Calculated properties

rev-vdW-DF2 gives an ordered monolayer of the carboxylic acid C11H5F17O2 (R-COOH → RCOO* + ½ H2, R = 1H,1H,2H,2H-perfluorodecyl) on bare WC(0001), ending in W (molecules packed at 3.42 per nm², 1 to a cell) (remark: this kind of calculation missed its lab check; such tilts were far too large; a carboxylate has bent over, and binds through its carbon too) a cant angle of the chains from the surface normal of 33 deg.